## gas-phase oxidative addition of Si$_2$H$_6$ to Rh(acac) to form Rh(SiH$_3$)$_2$(acac), acac: acetylacetonate
ωB97X-D3(BJ) results
remark: a ground state's spin is unsure
Hirshfeld charge on the Rh in the first reactant: 0.36 e

## oxidative addition Rh(CH$_2$CHCH$_2$)(CO)(g) + SiH$_4$(g) → RhH(CH$_2$CHCH$_2$)(SiH$_3$)(CO)(g)
ωB97X-D3(BJ) results
Hirshfeld charge on the Rh in the first reactant: 0.19 e
Si-H distance (reacting bond in the second reactant): 1.48 Å
Si-H Mayer bond order (reacting bond in the second reactant): 0.96
Hirshfeld charge on the Si in the second reactant: 0.29 e

## gas-phase oxidative addition RhCp + H2O → RhHCp(OH)
ωB97X-D3(BJ) results
Hirshfeld charge on the Rh in the first reactant: 0.23 e
O-H distance (reacting bond in the second reactant): 0.96 Å
O-H Mayer bond order (reacting bond in the second reactant): 1.00
Hirshfeld charge on the O in the second reactant: -0.33 e

## vapor-phase conversion of RhCl(PF3) and N2O to RhOCl(PF3) and N2 via oxygen transfer
ωB97X-D3(BJ) results
Hirshfeld charge on the Rh in the first reactant: 0.35 e
N-O distance (reacting bond in the second reactant): 1.18 Å
N-O Mayer bond order (reacting bond in the second reactant): 1.74
Hirshfeld charge on the N at the reaction site in the second reactant: 0.22 e